crystal; symmetry; case; theory; remark; CBM effective mass [m_0]
Li2TaNbO6; R-3; at 7.5 GPa; r2SCAN; -; 0.67
In4AlP5; No. 44; at 2 GPa; PBEsol; -; 0.09
NaAgIn2S4; C2/m; -; PBEsol; -; 0.15
GeSi7; No. 160; -1.5% uniaxial strain along [0001]; GFN1-xTB (tight binding); doubtful: the gap is so narrow that the bands may be inverted; 0.31
SiGe5N8; Pm; -2% biaxial strain in the (010) plane; PBEsol; -; 0.31
NaLiTa2O6; No. 155; -; PBE; doubtful; 0.60
Al2ScTaO7; No. 65; -; PBE; -; 0.49
Li8SiGeO8; No. 38; +1% uniaxial strain along [010], other dimensions held; PBE; -; 0.65
Sn2Pt2S7Se; No. 8; +3% uniaxial strain along [100]; optB88-vdW; -; 0.57
SrPbSn2O6; I-42m; -; PBEsol; -; 0.43
PbSiN2; No. 156; -; PBE+D3(BJ); doubtful; 0.58
W3MoSe8; No. 187; -3% biaxial strain in the (0001) plane; PBE+D3(BJ); -; 0.40
Hf2ZrTiS8; No. 111; at 5 GPa; mBJ; doubtful; 0.89
InGaAl2O6; No. 146; at 7.5 GPa; rSCAN; -; 0.34
YSc4In3N8; No. 6; +1% biaxial strain in the (001) plane; revPBE; -; 0.38
Hf3ZrSe8; -; sheet, +3% uniaxial strain along a shortest lattice vector; PBE; -; 0.35